{"compound": "CaAg(010) [Cmcm]/Cu2ZnSiS4(010) [Pmn2_1]", "method": "r2SCAN+rVV10", "minimum interfacial distance [angstrom]": 2.54, "dipole potential step across the interface [eV]": -0.594}
{"compound": "La(0001) [P6_3/mmc]/GaN(0001)B [P6_3mc], fit 2", "method": "r2SCAN+rVV10", "minimum interfacial distance [angstrom]": 2.62, "dipole potential step across the interface [eV]": 0.342}
{"compound": "PtCoO2(01-12) [R-3m]/AgInS2(101) [I-42d]", "method": "r2SCAN+rVV10", "minimum interfacial distance [angstrom]": 2.14, "dipole potential step across the interface [eV]": 0.171}
{"compound": "Pm-3m YZn(110) on Fm-3m GeTe(110)", "method": "r2SCAN+rVV10", "minimum interfacial distance [angstrom]": 2.46, "dipole potential step across the interface [eV]": -1.32}
{"compound": "MnIr(112) [P4/mmm]/LiBr(110) [Fm-3m]", "method": "r2SCAN+rVV10", "minimum interfacial distance [angstrom]": 2.59, "dipole potential step across the interface [eV]": -0.0860}
{"compound": "P-6m2 NbN(10-10) on Fm-3m NaH(100)", "method": "r2SCAN+rVV10", "minimum interfacial distance [angstrom]": 1.91, "dipole potential step across the interface [eV]": 1.81}
{"compound": "Fm-3m Co2MnSi(110) on Fm-3m LiBr(110), fit 2", "method": "r2SCAN+rVV10", "minimum interfacial distance [angstrom]": 2.58, "dipole potential step across the interface [eV]": 0.899}
{"compound": "MgO(100) [Fm-3m]/SiO2(001) [I-42d]", "method": "r2SCAN+rVV10", "minimum interfacial distance [angstrom]": 1.64, "dipole potential step across the interface [eV]": -3.58}
{"compound": "P63/mmc Pt2B(10-10) on P63mc AlN(10-10)", "method": "r2SCAN+rVV10", "minimum interfacial distance [angstrom]": 1.43, "dipole potential step across the interface [eV]": 1.17}
{"compound": "Pbam Ru5Si3(010) on I4/mmm SnF4(001), fit 2", "method": "r2SCAN+rVV10", "minimum interfacial distance [angstrom]": 1.69, "dipole potential step across the interface [eV]": -2.50}
{"compound": "TaO2(100) [P4_2/mnm]/WSe2(0001) [P6_3/mmc]", "method": "r2SCAN+rVV10", "minimum interfacial distance [angstrom]": 3.07, "dipole potential step across the interface [eV]": 0.124}
{"compound": "Pnnm NiSb2(101) on P42/mnm ZnSb2O6(100)", "method": "r2SCAN+rVV10", "minimum interfacial distance [angstrom]": 1.96, "dipole potential step across the interface [eV]": -1.65}
{"compound": "MoC(10-10) [P-6m2]/InSe(0001) [P-6m2]", "method": "r2SCAN+rVV10", "minimum interfacial distance [angstrom]": 1.96, "dipole potential step across the interface [eV]": 0.238}
{"compound": "ZrRh3(110) [Pm-3m]/ScAl3N4(010) [Cm] [wurtzite (11-20)]", "method": "r2SCAN+rVV10", "minimum interfacial distance [angstrom]": 2.08, "dipole potential step across the interface [eV]": 0.946}
{"compound": "TiSi2(010) [Cmcm]/BaSnF6(11-20) [R-3]", "method": "r2SCAN+rVV10", "minimum interfacial distance [angstrom]": 1.90, "dipole potential step across the interface [eV]": -0.256}
{"compound": "ZrAl3(001) [I4/mmm]/ZnGa2O4(100) [Fd-3m]", "method": "r2SCAN+rVV10", "minimum interfacial distance [angstrom]": 1.83, "dipole potential step across the interface [eV]": -0.907}
{"compound": "W(110) [Im-3m]/MgAl2O4(110) [Fd-3m]", "method": "r2SCAN+rVV10", "minimum interfacial distance [angstrom]": 2.19, "dipole potential step across the interface [eV]": 0.997}
{"compound": "Nb3Sn(100) [Pm-3n]/SrO(100) [Fm-3m]", "method": "r2SCAN+rVV10", "minimum interfacial distance [angstrom]": 2.03, "dipole potential step across the interface [eV]": 2.50}
{"compound": "Pnma Ir2Si(001) on Pnma Ca2GeO4(010)", "method": "r2SCAN+rVV10", "minimum interfacial distance [angstrom]": 1.74, "dipole potential step across the interface [eV]": 2.04}
{"compound": "PbTiO3(100) [Pm-3m]/ZnTe(100) [F-43m]", "method": "r2SCAN+rVV10", "minimum interfacial distance [angstrom]": 2.01}
{"compound": "AuZn(100) [Pm-3m]/ZnO(10-10) [P6_3mc]", "method": "r2SCAN+rVV10", "minimum interfacial distance [angstrom]": 1.95, "dipole potential step across the interface [eV]": -0.381}
{"compound": "I4/mcm TiSb2(101) on Fm-3m NaI(100)", "method": "r2SCAN+rVV10", "minimum interfacial distance [angstrom]": 3.02, "dipole potential step across the interface [eV]": 0.928}
{"compound": "TaIr3(110) [Pm-3m]/ZnTe(110) [F-43m], fit 2", "method": "r2SCAN+rVV10", "minimum interfacial distance [angstrom]": 2.50, "dipole potential step across the interface [eV]": 0.488}
{"compound": "Ti(10-11) [P6_3/mmc]/AlAs(110) [F-43m]", "method": "r2SCAN+rVV10", "minimum interfacial distance [angstrom]": 2.52, "dipole potential step across the interface [eV]": -0.275}
{"compound": "TiC(100) [Fm-3m]/HfSiO4(110) [I4_1/amd]", "method": "r2SCAN+rVV10", "minimum interfacial distance [angstrom]": 2.16, "dipole potential step across the interface [eV]": -0.387}
{"compound": "Au(110) [Fm-3m]/BAs(110) [F-43m]", "method": "r2SCAN+rVV10", "minimum interfacial distance [angstrom]": 2.17, "dipole potential step across the interface [eV]": -0.00634}
{"compound": "Ag(111) [Fm-3m]/B6P(0001) [R-3m]", "method": "r2SCAN+rVV10", "minimum interfacial distance [angstrom]": 2.19, "dipole potential step across the interface [eV]": -0.726}
{"compound": "MgCu2(110) [Fd-3m]/BaSnO3(110) [Pm-3m]", "method": "r2SCAN+rVV10", "minimum interfacial distance [angstrom]": 1.91, "dipole potential step across the interface [eV]": -0.499}
{"compound": "SrF2(110) [Fm-3m]/SiO2(100) [P4_12_12], fit 2", "method": "r2SCAN+rVV10", "minimum interfacial distance [angstrom]": 1.61}
{"compound": "Fm-3m Ag(111) on P63mc MgTe(10-10)", "method": "r2SCAN+rVV10", "minimum interfacial distance [angstrom]": 2.68, "dipole potential step across the interface [eV]": -0.207}
{"compound": "BeF2(10-10) [P3_121]/SiO2(100) [P4_12_12]", "method": "r2SCAN+rVV10", "minimum interfacial distance [angstrom]": 1.53}
{"compound": "Co2Si(001) [Pnma]/ZrO2(101) [P4_2/nmc], fit 3", "method": "r2SCAN+rVV10", "minimum interfacial distance [angstrom]": 1.75, "dipole potential step across the interface [eV]": 0.405}